elemental rhodium (Rh) (space group No. 225), V on Rh's site at the 1/2⟨110⟩ 60° dislocation, b = 1/2⟨110⟩, ξ ∥ ⟨110⟩, (111) glide plane, defect repeated periodically every 8.0 Å along the line by GGA-PBEsol => nearest-neighbor distance of V at the dislocation core 2.51 Å, Löwdin Q(V), core site 0.38 e, distance r from the core center, most stable site 1.7 Å, Voronoi excess volume of its most favourable core site before segregation -1.4 %
sapphire (aluminum(III) oxide), (Cl_{O} + Vac_{Al}) complex, charge +1, spin 1/2, about C1 symmetry, nucleus: Al with 6 O at 1.82 to 2.01 Å, 1.88 Å from the atom with the most spin by DD-PBE0 on HSE06 geometries (remark: the ground state is unsure) => e²qQ/h of ²⁷Al -2.80 MHz, net unpaired spin inside the atomic Voronoi polyhedron -0.002 electrons
the gas-phase dissociative ionization e⁻ + ZrH2Cl2 → ZrH2Cl + Cl⁺ + 2 e⁻ by B2GP-PLYP-D3(BJ)//ωB97X-D3(BJ) (remark: not checked against measurements; a structure keeps a stray imaginary mode) => thermodynamic energy threshold E_thr at 0 K 18.12 eV
β-Si3N4(0001) with 6.0 × 10¹⁴ NH2/cm² and 6.0 × 10¹⁴ NH/cm², etch step (*N)2(*NH)SiF + HF(g) → (*N)2SiF2···*NH2 (HF adding across the Si-N back bond (to *NH); biaxially strained by +4%), 1.62 nm² surface cell by transition-state theory on RPBE//r²SCAN+rVV10 (remark: r2SCAN+rVV10 missed its lab check on barriers; a higher saddle may lie on the way) => common logarithm of the rate in s⁻¹ per empty site for crossing the barrier from the gas at 1 Torr and 250 °C -8.1, common logarithm of the rate in s⁻¹ per empty site for crossing the barrier from the gas at 1 Torr and 600 °C -3.9, log₁₀[k(25 °C)/s⁻¹] for reaction from the adsorbed complex -13.5, log₁₀[k(250 °C)/s⁻¹] for reaction from the adsorbed complex -2.4, log₁₀[k(600 °C)/s⁻¹] for reaction from the adsorbed complex 3.6
clean Si(100)-p(2×2) with buckled dimers, one impact of a neutral 5 eV H atom, 0° off-normal, 0 K slab, initial line of flight 1.79 Å from Si in the top layer and 0.84 Å from Si at z = 1.4 Å, depth z positive into the slab from the outermost host atom by r²SCAN molecular dynamics (remark: one trajectory, not a mean) => projectile dNN (t = 11.8 fs) 1.31 Å, projectile dNN (t = 13.8 fs) 1.74 Å, projectile dNN (t = 29.5 fs) 1.02 Å, projectile dNN (t = 31.3 fs) 1.37 Å, projectile dNN (t = 54 fs) 1.48 Å, projectile dNN (t = 78 fs) 1.85 Å
P6_3mc AlN, (0001)-oriented film at -2% epitaxial strain, biaxial, uniform switching through the hexagonal layered (h-BN-type) phase by DFT-LDA (remark: not checked against measurements) => switching barrier Eb 583.8 meV per formula unit
the aqueous cleavage of the Si-N bond of Si(OH)3-NHSiH3 (a cluster model of silicon nitride) by H2SO4, 3 further explicit waters, etchant at 1 mol/L, its parts already together, associative path by ωB97M-V/SMD//B3LYP-D4 (remark: this method missed its lab check; ωB97M-V's Si-N barriers are far below those from measured etch rates) => effective activation Gibbs energy at 25 °C (maximum rise above the lowest preceding minimum, reactants included) 29.0 kJ/mol, log10(k_Eyring/s⁻¹) per bond at 25 °C with 1 mol/L pre-associated etchant 7.7
amorphous Si40C44H60 (SiC:H, [H] = 42 at.%), reaction Si-CH3 + NH3 → Si-NH2 + CH4 of one molecule with one Si-CH3 bond, lowest located in a site search for this bond type by r²SCAN on r²SCAN+rVV10 geometries (remark: the same calculation in r2SCAN+rVV10 missed its lab check on reaction energies; the glass is a bond-switching model) => ΔEr (free gas + empty glass → reacted glass + free gaseous byproduct, < 0 if favorable) -0.88 eV
adsorbate-free Ta (110) facet, surface Ta atom (bonded to H and 10 Ta, and to S of the adsorbate; 0.1 Å above the adsorbate-free surface's top heavy atom) beside reacted EtSH (split into C2H5S (on Ta) and H (on Ta)), 0.81 nm⁻² coverage by RPBE ΔSCF on r²SCAN+rVV10 geometries (remark: its lab check passed, but had no case like this; other products may be lower) => EB(Ta 4f7/2) (EF = 0, calibrated to one experimental line) 22.18 eV, Ta 4f7/2 core-level shift with respect to the substrate line 0.61 eV
clean (100) surface of TiN, O atom (in ClMoO2; bonded to Mo, and to Ti of the surface; one of 2 alike) of the adsorbed product of the step MoO2Cl2 → MoO2Cl* + Cl*, 0.86 nm⁻² coverage by r²SCAN ΔSCF on r²SCAN+rVV10 geometries (remark: its lab check passed, but had no case like this; the product may have lower forms) => EB(O 1s) (EF = 0, calibrated to one experimental line) 530.02 eV
WOCl4 adsorbed on bare Co(0001), coverage 1.19 per nm², reacted: split into WOCl3 (on Co) and Cl (on Co), 1 W-Cl bond opened by rev-vdW-DF2 (remark: the same calculation in r2SCAN+rVV10 missed its lab check; other products may be lower) => E_ads for reactive adsorption from the gas phase (negative if exothermic) -3.54 eV
the gas-phase dissociative ionization e⁻ + CH2FCH2 → C2H4⁺ + F + 2 e⁻, parent molecule: 2-fluoroethyl radical by PBE0-D3(BJ)//ωB97X-D3(BJ) (remark: not checked against measurements) => thermodynamic energy threshold E_thr at 0 K 12.36 eV
gas-phase dissociation TeMe(NHMe) → Te(NHMe) + CH3 by ωB97M-V//ωB97X-D3(BJ) (remark: not checked against measurements) => BDE at 0 K 2.13 eV
gas-phase reaction ReCl4 → ReCl3 + Cl by a collision-limit estimate on CCSD(T)//PBE0-D3(BJ) (remark: not checked against measurements; a ground state's spin is unsure) => maximum possible log10 k∞ at 200 °C, k∞ in s⁻¹ -15.8, maximum possible log10 k∞ at 300 °C, k∞ in s⁻¹ -10.1, maximum possible log10 k∞ at 400 °C, k∞ in s⁻¹ -6.0
Σ43 (335)[1-10] symmetric tilt grain boundary in fcc Ag by LAK + Landauer transport (remark: the same calculation in r2SCAN missed its lab check; a lower structure may exist; may depend on the cell's size) => resistance-area product 0.118 fΩ m², mean electron reflection probability 9.26 %, Landauer G/A 0.7872 ×10¹⁵ S/m²
zinc-blende GaAs (space group F-43m), vacancy of Ga, charge -2, spin 1/2, about C3v symmetry, nucleus: Ga with 4 As at 2.45 to 2.46 Å, 6.21 Å from the atom with the most spin, mean of 3 alike by r²SCAN on HSE06 geometries (remark: sensitive to the k-mesh; the isotropic part lacks core polarization; in a test radical the isotropic part was over 25% off the all-electron value) => isotropic hyperfine parameter a(⁶⁹Ga) 4.70 MHz, axial hyperfine coupling constant b of ⁶⁹Ga (with A∥ = a + 2b) 2.74 MHz
monoclinic zirconium(IV) oxide (space group No. 14), (H_{i} + H_{i}) complex, charge +1, spin 1/2, about C1 symmetry, nucleus: Zr with 7 O at 2.04 to 2.32 Å, 4.0 Å from the atom with the most spin by r²SCAN on HSE06 geometries (remark: this charge is never the stable one) => net unpaired spin inside the atomic Voronoi polyhedron 0.032 electrons
amorphous In-Ga-Zn oxide (In:Ga:Zn = 4:2:3), In atom (bonded to 5 O; 3.36 Å from the defect) at an O vacancy (charge 0; the missing O was bonded to 3 In; nearest metals In at 1.5 Å, In at 2.1 Å, In at 2.5 Å, Zn at 2.8 Å and Zn at 3.3 Å) by r²SCAN (remark: such values missed their lab check, which had only other elements; a learned potential made the glass) => C_Q (e²qQ/h) of ¹¹⁵In -77 MHz, EFG asymmetry parameter η 0.58
dried amorphous SiO2, with strained, exposed Si and 1.4 free OH per nm², C atom (bonded to 3 H and C) of intact adsorbed BuSH, coverage 0.69 per nm² by r²SCAN on r²SCAN+rVV10 geometries (remark: one small patch, and a learned potential made the glass; the surface is metastable, as it has a lower form) => atoms-in-molecules (AIM) charge on C in the ground state 0.01 e, QTAIM charge of C in the presence of the core hole, including the hole's charge -1.10 e, Bader electron gain ΔN of the adsorbate in response to core ionization (overestimates the transferred charge) 0.06
gaseous ZnCl2(C2H4), name: dichloro(ethylene)zinc by CCSD(T)//ωB97X-D3(BJ) (remark: not checked against measurements) => vertical ionisation energy (VIE) 11.00 eV, vertical electron affinity EA_v 0.09 eV, adiabatic electron affinity 1.22 eV, anion vertical electron detachment energy (VEDE) 2.34 eV
SiC (space group F-43m), extrinsic stacking fault on (111), repeated every 48 Å by TASK on r²SCAN geometries (remark: not checked against measurements; a shift away from the gap comes only from the repetition; not converged with the faults' spacing) => calculated band-gap shrinkage 0.021 eV, valence band edge shift with respect to the perfect crystal 0.061 eV, conduction band minimum relative to that of the pristine bulk 0.040 eV
gas-phase reaction AsH2(OiPr) → AsH3 + Me2CO by ωB97M-V//PBE0-D3(BJ) (remark: not checked against measurements) => HTS − H_reactants at 298 K, single step 268.2 kJ/mol, ΔG^‡ for one step at 298 K, 1 bar 270 kJ/mol, ΔG^‡ for one step at 500 K, 1 bar 270 kJ/mol, ΔG^‡ for one step at 700 K, 1 bar 271 kJ/mol
gas-phase reaction GaCl2(NiPr2) → GaCl2(NHiPr) + propene by transition-state theory on CCSD(T)//PBE0-D3(BJ) (remark: not checked against measurements) => log10 of the high-pressure-limit rate constant in s⁻¹ at 200 °C -19.2, log10 of the high-pressure-limit rate constant in s⁻¹ at 300 °C -13.5, log10 of the high-pressure-limit rate constant in s⁻¹ at 400 °C -9.4
wurtzite-structure Al0.75Sc0.25N with 8.33% of its cation sites occupied by Ga, film orientation (0001), 0% biaxial strain, single quasi-random Al32Sc12Ga4N48 supercell, mono-domain by GGA-PBEsol (remark: not checked against measurements) => piezoelectric coefficient e33 2.21 C m⁻², piezoelectric coefficient e31 -0.71 C m⁻², piezoelectric coefficient e15 -0.29 C m⁻², e31,f piezoelectric coefficient of a substrate-clamped film -1.91 C m⁻²